Computed values

Ru(0001), with a quarter layer of O in hcp hollows (2×2) versus amorphous Si3N4 with 4.3 NH2 and 4.3 NH per nm², initial uptake of MoF6 with no inhibitor, precursor pressure of 10 Pa by transition-state theory on optB88-vdW//r²SCAN+rVV10 (no better than guessing on published processes) (remark: r2SCAN+rVV10 missed its lab check on sticking probabilities; first steps on ideal surfaces, not a film's selectivity; one patch of a glass that a learned potential made; the limits are for a further step that takes 1 s or no time; the slab has a lower form; this approach missed its lab check on selectivity) => lower limit of log10 of the uptake rate on O-covered Ru over that on Si3N4 (250 °C) -0.7, lower limit of log10 of the uptake rate on O-covered Ru over that on Si3N4 (400 °C) -2.7, lower limit of log10 of the uptake rate on O-covered Ru over that on Si3N4 (550 °C) -5.1, upper limit of log10 of the uptake rate on O-covered Ru over that on Si3N4 (250 °C) 0.5, upper limit of log10 of the uptake rate on O-covered Ru over that on Si3N4 (400 °C) 1.7, upper limit of log10 of the uptake rate on O-covered Ru over that on Si3N4 (550 °C) 2.0